DFT results

bare Ru(0001), reaction Hf(MeCp)2Me(OMe) → Hf(MeCp)2(OMe)* + Me* (Hf(MeCp)2Me(OMe) = methoxo(methyl)bis(methylcyclopentadienyl)hafnium) at a full inhibitor layer of (dimethylamino)trimethylsilane (bound by SiMe3(NMe2) → SiC5H14N* + ½ H2; 1.9 per nm²), 1.57 nm² cell, gas at 10 Pa; transition-state theory on rev-vdW-DF2//r2SCAN+rVV10 (remark: not checked against measurements; a product has no bond to the surface, and might desorb; from a constrained structure, not a true saddle; the inhibitors move aside, over an unknown barrier; the product can fall back, so it assumes a further step that takes 1 s; the top may be a constrained point on the way into the layer; with estimated vibrations); log10(r_net / s⁻¹) per site at 150 °C, competing reactions neglected -21.2; log10(r_net / s⁻¹) per site at 250 °C, competing reactions neglected -20.6; log10(r_net / s⁻¹) per site at 350 °C, competing reactions neglected -20.1
a-SiO2 (4.1 OH/nm²), reaction Ru(tmm)(CO)3 → Ru(tmm)(CO)2* + CO (Ru(tmm)(CO)3 = tricarbonyl(trimethylenemethane)ruthenium) at a full inhibitor layer of pivalic acid (bound by tBuCOOH + OH* → C5H9O2* + H2O; 2.8 per nm²), less one molecule per cell,, supercell area 1.45 nm², p_gas = 10 Pa; transition-state theory on optB88-vdW//r2SCAN+rVV10 (remark: not checked against measurements; one patch of a glass that a learned potential made; the slab has a lower form; with estimated vibrations); log10(r_net / s⁻¹) per site at 150 °C, competing reactions neglected -12.9; log10(r_net / s⁻¹) per site at 250 °C, competing reactions neglected -10.8; log10(r_net / s⁻¹) per site at 350 °C, competing reactions neglected -9.3
a-Al2O3 (7.2 OH/nm²), reaction [C4H10O3P]* + Mo(cht)(CO)3 → [C4H10O3P]Mo(cht)(CO)2* + CO (Mo(cht)(CO)3 = tricarbonyl(cycloheptatriene)molybdenum) at a full inhibitor layer of butylphosphonic acid (bound by BuPO3H2 + OH* → PC4H10O3* + H2O; 5.4 per nm²), less one molecule per cell,, supercell area 1.11 nm², p_gas = 10 Pa; transition-state theory on rev-vdW-DF2//r2SCAN+rVV10 (remark: not checked against measurements; an unconfirmed saddle; one patch of a glass that a learned potential made; the reference layer relaxed to a lower form; the separated products may be too high; the slab has a lower form; with estimated vibrations); log10(r_net / s⁻¹) per site at 150 °C, competing reactions neglected -22.6; log10(r_net / s⁻¹) per site at 250 °C, competing reactions neglected -18.5; log10(r_net / s⁻¹) per site at 350 °C, competing reactions neglected -15.8
a-HfO2 (6.7 OH/nm²), reaction O-H* + HfCp(NMe2)3 → O-Hf(C5H5)(NMe2)2* + HNMe2 (HfCp(NMe2)3 = (cyclopentadienyl)tris(dimethylamido)hafnium) at a full inhibitor layer of ethanethiol (bound by EtSH + OH* → C2H5S* + H2O; 3.3 per nm²), supercell area 1.19 nm², p_gas = 10 Pa; transition-state theory on rev-vdW-DF2//r2SCAN+rVV10 (remark: not checked against measurements; a surface atom is drawn up, over an unknown barrier; an unconfirmed saddle; one patch of a glass that a learned potential made; with estimated vibrations); log10(r_net / s⁻¹) per site at 150 °C, competing reactions neglected -5.8; log10(r_net / s⁻¹) per site at 250 °C, competing reactions neglected -5.6; log10(r_net / s⁻¹) per site at 350 °C, competing reactions neglected -5.4
non-crystalline Si3N4 with 4.3 surface NH2 and 4.3 surface NH per square nanometer, reaction [C5H7O2]* + MoCl5 → Cl* + [C5H7O2]MoCl4 at a full inhibitor layer of acetylacetone (enol) (bound by Hacac + NH2* → C5H7O2* + NH3; 3.4 per nm²), less one molecule per cell,, supercell area 1.16 nm², p_gas = 10 Pa; transition-state theory on optB88-vdW//r2SCAN+rVV10 (remark: not checked against measurements; its edge-sharing tetrahedra may be unusually reactive; one patch of a glass that a learned potential made; the slab has a lower form; with estimated vibrations); log10(r_net / s⁻¹) per site at 250 °C, competing reactions neglected -18.0; log10(r_net / s⁻¹) per site at 400 °C, competing reactions neglected -14.2; log10(r_net / s⁻¹) per site at 550 °C, competing reactions neglected -12.0
clean (110) surface of tungsten, reaction Ru(EtCp)2 → C14H17Ru* + H* (by C-H scission; Ru(EtCp)2 = bis(ethylcyclopentadienyl)ruthenium) at a full inhibitor layer of acetylacetone (enol) (bound by Hacac → C5H7O2* + ½ H2; 2.7 per nm²), supercell area 1.48 nm², p_gas = 10 Pa; transition-state theory on optB88-vdW//r2SCAN+rVV10 (remark: not checked against measurements; an unconfirmed saddle; assumes that the H is carried off; with estimated vibrations); log10(r_net / s⁻¹) per site at 150 °C, competing reactions neglected -12.7; log10(r_net / s⁻¹) per site at 250 °C, competing reactions neglected -10.7; log10(r_net / s⁻¹) per site at 350 °C, competing reactions neglected -9.2
clean (111) surface of copper, reaction OctSH → C8H17S* + H* (by S-H scission; OctSH = 1-octanethiol), supercell area 1.48 nm², p_gas = 10 Pa; transition-state theory on optB88-vdW//r2SCAN+rVV10 (remark: r2SCAN+rVV10 missed its lab check on sticking probabilities; assumes that the H is carried off); log10(r_net / s⁻¹) per site at 150 °C, competing reactions neglected 4.3; log10(r_net / s⁻¹) per site at 250 °C, competing reactions neglected 4.3; log10(r_net / s⁻¹) per site at 350 °C, competing reactions neglected 4.2; log10(r_net / s⁻¹) per site at 450 °C, competing reactions neglected 4.1
clean (110) surface of molybdenum, reaction Ru(EtCp)2 → C14H17Ru* + H* (by C-H scission; Ru(EtCp)2 = bis(ethylcyclopentadienyl)ruthenium) at a full inhibitor layer of aniline (bound by aniline → C6H6N* + ½ H2; 2.6 per nm²), less one molecule per cell,, supercell area 1.54 nm², p_gas = 10 Pa; transition-state theory on r2SCAN+rVV10 (remark: not checked against measurements; with estimated vibrations); log10(r_net / s⁻¹) per site at 150 °C, competing reactions neglected 4.2; log10(r_net / s⁻¹) per site at 250 °C, competing reactions neglected 4.1; log10(r_net / s⁻¹) per site at 350 °C, competing reactions neglected 4.1
wurtzite CoO(0001) with 5.7 bridging OH per nm² (a model of cobalt's native oxide), reaction O-H* + Ru(EtCp)2 → O-Ru(EtCp)* + EtCpH (Ru(EtCp)2 = bis(ethylcyclopentadienyl)ruthenium) at a full inhibitor layer of aniline (bound by aniline + OH* → C6H6N* + H2O; 3.6 per nm²), 1.40 nm² cell, gas at 10 Pa; transition-state theory on r2SCAN+rVV10 (remark: not checked against measurements; a higher saddle may lie on the way; an unconfirmed saddle; other bonds change too; with estimated vibrations); log10(r_net / s⁻¹) per site at 150 °C, competing reactions neglected -30.3; log10(r_net / s⁻¹) per site at 250 °C, competing reactions neglected -24.7; log10(r_net / s⁻¹) per site at 350 °C, competing reactions neglected -20.9